Compound; Symmetry; Case; Method; Remark; Result; measured
monoclinic hafnium oxide; -; phosphorus at the oxygen position (P_{O}), O site with 3 Hf ligands, mean bond length 2.08 Å, net spin moment 0 μB when the charge is +1 and 1 μB when it is 0; DFT (r2SCAN); "it has rearranged away from the named sites; one charge is never the lowest (negative U); this method missed its lab check"; "transition level above valence band (+1/0) 2.79 eV; transition level below conduction band (+1/0) 1.79 eV"; -
rhombohedral perovskite lanthanum aluminate; -; tin at the lanthanum position (Sn_{La}); r2SCAN with HSE06 band edges; "r2SCAN misplaces the host's 4f levels; the host's gap may be too narrow; this method missed its lab check"; "transition level above valence band (+1/-1) 2.33 eV; transition level below conduction band (+1/-1) 2.99 eV"; -
ferroelectric lithium tantalate; R3c, rhombohedral; nitrogen at the oxygen position (N_{O}); r2SCAN with HSE06 band edges; "the host's gap is unsure; this method missed its lab check"; "transition level above valence band (+4/+2) 2.09 eV; transition level below conduction band (+4/+2) 3.34 eV; transition level above valence band (+2/-1) 2.12 eV; transition level below conduction band (+2/-1) 3.31 eV"; -
3C-silicon carbide; -; boron at the carbon position (B_{C}); hybrid DFT (HSE06); "a lower state may be missing; not checked against measurements"; "transition level above valence band (+1/0) 0.19 eV; transition level below conduction band (+1/0) 2.03 eV; transition level above valence band (0/-1) 0.68 eV; transition level below conduction band (0/-1) 1.54 eV"; SiC (3C, F-43m): defect level above the valence band 350 meV, or 0.35 eV (for B, shallow acceptor)
wurtzite ZnO; P63mc; interstitial F; hybrid DFT (HSE06); "a lower state may be missing; the host's gap may be too narrow; this method missed its lab check"; "transition level above valence band (0/-1) 0.87 eV; transition level below conduction band (0/-1) 1.67 eV"; -
interstitial Zn in organosilicate glass (SiCOH) with a CH3/Si ratio of 2/3; -; average of the lowest-energy sites of the cells; PBEsol on r2SCAN geometries; "not checked against measurements; the glass is a bond-switching model"; transition level above valence band (+2/0) 1.83 eV; -
normal spinel magnesium aluminate; -; interstitial chromium (Cr_{i}); r2SCAN with HSE06 band edges; "a lower state may be missing; less sure for a partly filled d or f shell; a charge may not be stable; the host's gap may be too narrow"; "transition level above valence band (0/-1) 7.09 eV; transition level below conduction band (0/-1) 0.10 eV"; -
carbon (C); Fd-3m, cubic; defect pair of substitutional germanium and substitutional oxygen (Ge_{C}–O_{C}), most favourable atomic arrangement for each defect charge; hybrid DFT (HSE06); -; "transition level above valence band (0/-1) 3.78 eV; pressure coefficient of the transition level's height above the valence band (0/-1) 10 meV/GPa; pressure coefficient of the transition level's depth below the conduction band (0/-1) -5 meV/GPa"; -
O substituting for an inner N atom in freestanding single-layer WSi2N4; -; -; r2SCAN+rVV10; such values missed their lab check; "transition level above valence band (+1/-1) 1.58 eV; transition level below conduction band (+1/-1) 0.67 eV; transition level relative to the vacuum level (+1/-1) -3.64 eV"; -
zinc-blende SiGe; F-43m; Pt on Si's site, an ordered alloy, net spin 1 μB at charge -1 and 0 μB at charge -2; HISS; "the same atoms are lower as another defect; the spin is unsure; this method missed its lab check"; "transition level above valence band (-1/-2) 1.29 eV; transition level below conduction band (-1/-2) 0.07 eV"; -
N on S's site beside N on S's site in the same plane in free-standing monolayer 2H-WS2; -; -; rev-vdW-DF2; such values missed their lab check; "transition level above valence band (-1/-2) 1.97 eV; transition level below conduction band (-1/-2) -0.11 eV; transition level relative to the vacuum level (-1/-2) -3.95 eV"; -
zinc-blende CdS; F-43m; Sb on Cd's site; r2SCAN with HSE06 band edges + a hydrogenic model with r2SCAN's band mass; -; "transition level above valence band (+1/0) 2.08 eV; transition level below conduction band (+1/0) 0.03 eV"; -
germanium (Ge); -; substitutional titanium (Ti_{Ge}), most favourable atomic arrangement for each defect charge; DD-r2SCAN; -; "transition level above valence band (0/-1) 0.42 eV; pressure coefficient of the transition level's height above the valence band (0/-1) 11 meV/GPa; pressure coefficient of the transition level's depth below the conduction band (0/-1) 38 meV/GPa"; Ge (Fd-3m): defect level above the valence band 0.028 eV (for Ti, single acceptor 0/-, substitutional, corrected for Poole-Frenkel effect, DLTS)
Sb on In's site beside a vacancy of Se in free-standing monolayer InSe; -; -; hybrid DFT (HSE06); such values missed their lab check; "transition level above valence band (+2/+1) 0.37 eV; transition level below conduction band (+2/+1) 1.90 eV; transition level relative to the vacuum level (+2/+1) -6.07 eV; transition level above valence band (+1/0) 0.68 eV; transition level below conduction band (+1/0) 1.59 eV; transition level relative to the vacuum level (+1/0) -5.75 eV"; -
one extra Sr atom in 7% F fluorosilicate glass (SiOF); -; average of the lowest-energy sites of the cells; DD-PBE0 on r2SCAN geometries; "not checked against measurements; the glass is a bond-switching model"; transition level above valence band (+2/0) 7.17 eV; -
P on Se's site in free-standing monolayer 1T-HfSe2; -; -; rev-vdW-DF2; "a shallow level, mostly set by the cell's size; depends on the cell's size; one charge is never the lowest in HSE06 (negative U); such values missed their lab check"; "transition level above valence band (0/-1) 0.19 eV; transition level below conduction band (0/-1) 0.38 eV; transition level relative to the vacuum level (0/-1) -5.50 eV"; -
α-silicon nitride; -; interstitial gold (Au_{i}); DD-RSH-CAM; "a lower state may be missing; spin-orbit coupling matters here, and is left out; less sure for a partly filled d or f shell; the carriers may be the host's own; a charge may not be stable; this method missed its lab check"; "transition level above valence band (-1/-3) 6.55 eV; transition level below conduction band (-1/-3) 0.71 eV"; -
CuAu-I GaAlAs2; -; phosphorus at the aluminum position (P_{Al}), ordered alloy; G0W0 from r2SCAN + r2SCAN relaxation energies; "not converged with the cell's size; not checked against measurements"; "transition level above valence band (+2/+1) 0.87 eV; transition level above valence band (+1/0) 1.12 eV"; -
zinc-blende GaP; F-43m; O on P's site next to a vacancy of Ga, in its lowest form at each charge; hybrid DFT (HSE06); not checked against measurements; "transition level above valence band (-1/-2) 0.84 eV; pressure coefficient of the transition level's height above the valence band (-1/-2) -12 meV/GPa; pressure coefficient of the transition level's depth below the conduction band (-1/-2) -7 meV/GPa"; -
aluminum nitride (AlN); -; nitrogen-on-aluminum antisite (N_{Al}), net magnetization 1 μB (q = -1), 2 μB (q = -2); DFT (r2SCAN); this method missed its lab check; "transition level above valence band (-1/-2) 2.72 eV; transition level below conduction band (-1/-2) 2.18 eV"; -
Cl_Se in free-standing puckered monolayer SnSe; -; -; r2SCAN+rVV10; "the same atoms are lower as another defect; such values missed their lab check"; "transition level above valence band (-1/-2) 1.59 eV; transition level below conduction band (-1/-2) -0.20 eV; transition level relative to the vacuum level (-1/-2) -3.06 eV; transition level above valence band (+1/-1) 1.04 eV; transition level below conduction band (+1/-1) 0.34 eV; transition level relative to the vacuum level (+1/-1) -3.61 eV"; -
a vacancy of S beside a vacancy of S in the same plane in free-standing monolayer SnS (puckered); -; -; hybrid DFT (HSE06); "one charge is never the lowest in HSE06 (negative U); an unsure charge correction; such values missed their lab check"; "transition level above valence band (+2/+1) 0.86 eV; transition level below conduction band (+2/+1) 1.38 eV; transition level relative to the vacuum level (+2/+1) -4.36 eV"; -
MgO; Fm-3m; P on O's site, in its lowest form at each charge; hybrid DFT (HSE06); not checked against measurements; "transition level above valence band (0/-1) 3.14 eV; pressure coefficient of the transition level's height above the valence band (0/-1) 26 meV/GPa; pressure coefficient of the transition level's depth below the conduction band (0/-1) 39 meV/GPa"; -
W-substitutional Co in freestanding ML 2H-WSe2; -; -; dielectric-dependent range-separated hybrid r2SCAN; such values missed their lab check; "transition level above valence band (-1/-2) 2.35 eV; transition level below conduction band (-1/-2) 0.23 eV; transition level relative to the vacuum level (-1/-2) -3.42 eV"; -